First-principles data

According to DFT-PBEsol, La₂MnCoSi₂ (space group P-4m2) (under uniaxial strain of +3.6% in the [110] direction, other dimensions fixed) (remark: doubtful) has an axial stress under uniaxial loading (tensile positive) of 6.727 GPa.

According to DFT-PBEsol, Pd3AuCu4 (space group Pmm2) (-3% uniaxial strain along [001]) (remark: doubtful) has an axial stress under uniaxial loading (tensile positive) of -6.102 GPa.

At the DFT (LDA) level, In₅GaN₆ (space group P31m) (under uniaxial strain of +3% in the [1-100] direction, other dimensions fixed) shows an axial stress under uniaxial loading (tensile positive) of 6.911 GPa.

At the DFT (r2SCAN) level, BaIn₂ (space group P4/nmm) (-3% uniaxial strain parallel to [110]) shows an axial stress under uniaxial loading (tensile positive) of -2.036 GPa.